Al replacing Si near the interface of SiO2 on the polar Al0.25Ga0.75N surfaces, amorphous SiO2 on Al0.25Ga0.75N(0001) (metal polarity), interface 1, 1.7 Å into the SiO2, O coordination 4; DFT (r2SCAN) (remark: one site in one model; shallow levels aren't counted); stable charge with the Fermi level at the VBM of Al0.25Ga0.75N 0.00 e; stable charge with the Fermi level at the CBM of Al0.25Ga0.75N -1 e